DFT results

| Compound | Space group | Functional | Magnetisation μ0M [T] | Spin polarisation at the Fermi level [%] |
|---|---|---|---|---|
| Co4 Ga2 La1 Y2 | C2/m, no. 12 | DFT (r2SCAN) | 0.36 | -18 |
| Cr1 O8 P2 Rb1 | P-3, no. 147 | r²SCAN+U | 0.068 | 100 |